Calculated properties

## GaS/GeH van der Waals heterostructure
HSE06 with r2SCAN's spin-orbit shift results
theoretical energy gap of GeH: 1.952 eV
theoretical energy gap of GaS: 3.297 eV

## antimonene on InSe
HSE06 with r2SCAN's spin-orbit shift results
theoretical energy gap of InSe: 2.388 eV
theoretical energy gap of antimonene: 1.466 eV

## SnSe2 on antimonene
HSE06 with r2SCAN's spin-orbit shift results
remark: unreliable, as it has next to no gap
theoretical energy gap of antimonene: 1.466 eV
theoretical energy gap of SnSe$_2$: 1.452 eV

## Mo$_{0.75}$W$_{0.25}$Se$_2$/MoSeTe van der Waals heterostructure
HSE06 with r2SCAN's spin-orbit shift results
theoretical energy gap of MoSeTe: 1.592 eV
theoretical energy gap of Mo$_{0.75}$W$_{0.25}$Se$_2$: 1.776 eV

## PdS2 on PtTe2
HSE06 with r2SCAN's spin-orbit shift results
theoretical energy gap of PtTe$_2$: 0.646 eV
theoretical energy gap of PdS$_2$: 2.214 eV

## Mo0.75W0.25Se2 on ZrS2
HSE06 with r2SCAN's spin-orbit shift results
theoretical energy gap of ZrS$_2$: 1.981 eV
theoretical energy gap of Mo$_{0.75}$W$_{0.25}$Se$_2$: 1.776 eV

## WSeS on Mo0.75W0.25Se2
HSE06 with r2SCAN's spin-orbit shift results
theoretical energy gap of Mo$_{0.75}$W$_{0.25}$Se$_2$: 1.776 eV
theoretical energy gap of WSeS: 1.904 eV

## GeI$_2$/HfS$_3$ van der Waals heterostructure
HSE06 with r2SCAN's spin-orbit shift results
theoretical energy gap of HfS$_3$: 1.937 eV
theoretical energy gap of GeI$_2$: 2.665 eV

## Mo0.25W0.75S2 on WTe2
HSE06 with r2SCAN's spin-orbit shift results
theoretical energy gap of WTe$_2$: 1.139 eV
theoretical energy gap of Mo$_{0.25}$W$_{0.75}$S$_2$: 2.048 eV

## phosphorene/Mo$_{0.75}$W$_{0.25}$S$_2$ van der Waals heterostructure
HSE06 with r2SCAN's spin-orbit shift results
theoretical energy gap of Mo$_{0.75}$W$_{0.25}$S$_2$: 2.064 eV
theoretical energy gap of phosphorene: 1.554 eV

## PtSeTe on PtSTe
HSE06 with r2SCAN's spin-orbit shift results
theoretical energy gap of PtSTe: 1.230 eV
theoretical energy gap of PtSeTe: 1.131 eV

## ZrS$_3$/Sb$_2$Te$_2$Se van der Waals heterostructure
HSE06 with r2SCAN's spin-orbit shift results
theoretical energy gap of Sb$_2$Te$_2$Se: 0.762 eV
theoretical energy gap of ZrS$_3$: 2.013 eV